Calculated properties

compound; system; theory; remark; QTAIM charge of the reacting Ta atom at the transition state [e]; QTAIM charge of the reacting H atom at the transition state [e]
amorphous Ta2O5 with 4.7 OH per nm²; reaction OH* + Hacac → acac* + H2O (Hacac = acetylacetone (enol)), 1.27 nm² cell; r2SCAN+rVV10; "one patch of a glass that a learned potential made; the slab has a lower form"; 3.06; 0.66